{"formula": "dissociation of adsorbed BHOH into adsorbed BOH and H on Ru(0001)", "xc": "rev-vdW-DF2", "remark": "this method missed its lab check; a bond is so stretched that an adsorbate may be little more than its pieces", "activation barrier from the adsorbed reactant [eV]": 0.00}